{"compound": "TiAl3-type TaPd3(001)", "system": "outermost layer half a plane of Pd, subsurface TaPd", "method": "r2SCAN", "E_surf [J m-2]": 2.14}
{"compound": "CuAlCl4", "space_group": "P-42c", "system": "self-trapped hole", "method": "r2SCAN", "stabilisation energy of the self-trapped state [eV]": 0.26, "Et − Ev [eV]": 0.68, "distortion energy E_dist [eV]": 0.42, "hopping barrier [eV]": 0.11}
{"compound": "Cd3MnCl8", "space_group": "R-3m", "method": "r2SCAN+U+rVV10", "exfoliation energy [meV/Å²]": 12.2, "energy per atom required to isolate a layer from the bulk [meV/atom]": 51, "ionization potential (IP) of the isolated layer [eV]": 7.58, "monolayer electron affinity [eV]": 3.57, "geometric thickness of one layer (without vdW radii) [Å]": 2.91}
{"compound": "ScFeSi(101)", "space_group": "Pnma", "system": "outermost layer ScSi, subsurface Sc", "method": "r2SCAN", "E_surf [J m-2]": 1.71}
{"compound": "omeiite (OsAs2)", "space_group": "Pnnm", "system": "(110) surface, ending in As over As and 2 Os", "method": "r2SCAN", "theoretical band gap at the surface [eV]": 0.00}
{"compound": "CrP2", "space_group": "C2/m", "method": "r2SCAN", "formation energy from the elements [eV per atom]": -0.35}
{"compound": "ZnAl2GeN4", "space_group": "I-42m", "system": "point defect Sb_Ge, assuming phase equilibrium with the bulk decomposition products", "method": "r2SCAN with HSE06 band edges", "defect formation energy with EF halfway between the VBM and CBM [eV]": 2.25}
{"compound": "GaAlO3", "space_group": "Pna21", "system": "N on O's site, site 4a at 0.02 0.68 0.06, in the growth that favours it most", "method": "r2SCAN with HSE06 band edges", "energy of formation for net charge +1 with the electron chemical potential at the VBM [eV]": 1.63, "energy of formation for net charge 0 with the electron chemical potential at the VBM [eV]": 2.98, "energy of formation for net charge -1 with the electron chemical potential at the VBM [eV]": 5.06}
{"compound": "As2Se2S", "space_group": "C2/m", "system": "S_Se + Se_S antisite pair, charge: 0", "method": "r2SCAN+rVV10", "energy required to interchange two atoms on nearby lattice sites [eV]": -0.01}
{"compound": "Sr5Sn2P6", "space_group": "Pbam", "system": "(010) surface, ending in Sr over P, from the bulk band edges", "method": "HSE06", "VBM depth below vacuum [eV]": 2.48}
{"compound": "α-aluminium oxide", "system": "N_O-Si_Al", "method": "r2SCAN", "E(3+/2+) - E_VBM [eV]": -0.13, "E(2+/+) - E_VBM [eV]": -0.18, "E(+/0) - E_VBM [eV]": 1.52, "E(0/2−) - E_VBM [eV]": 6.54}
{"compound": "YAM (yttrium aluminum monoclinic)", "system": "point defect v_Al, 4e site, x = 0.22, y = 0.18, z = 0.63, in the growth limit that most favours the defect", "method": "r2SCAN with HSE06 band edges", "remark": "further charges may be stable", "defect formation energy with EF halfway between the VBM and CBM [eV]": 3.04}
{"compound": "SrLaMgTaO6", "space_group": "Pc", "system": "point defect Ti_Ta, at the chemical potential limit most favorable to the defect", "method": "r2SCAN with HSE06 band edges", "energy of formation for net charge +1 with the electron chemical potential at the VBM [eV]": 0.41, "energy of formation for net charge 0 with the electron chemical potential at the VBM [eV]": 1.25, "energy of formation for net charge -1 with the electron chemical potential at the VBM [eV]": 2.45, "energy of formation for net charge -2 with the electron chemical potential at the VBM [eV]": 7.62}
{"compound": "calcium triphosphide(001)", "space_group": "P-1", "system": "outermost layer Ca, subsurface P and, on the other side, outermost layer P, subsurface 2 P", "method": "r2SCAN", "γ_avg [J m-2]": 0.79, "mean direction-averaged surface stress (tensile positive) [N/m]": 1.0}
{"compound": "lanthanum zirconium oxide", "space_group": "C2/m", "system": "point defect La_Zr", "method": "r2SCAN with HSE06 band edges", "E(2+/+) - E_VBM [eV]": 0.78, "E_CBM - E(2+/+) [eV]": 4.86, "E(0/−) - E_VBM [eV]": 1.47, "E_CBM - E(0/−) [eV]": 4.17}
{"compound": "Ba3Ti2O7(001)", "space_group": "I4/mmm", "system": "outermost layer BaO, subsurface TiO2, from the bulk band edges", "method": "r2SCAN", "VBM depth below vacuum [eV]": 3.30}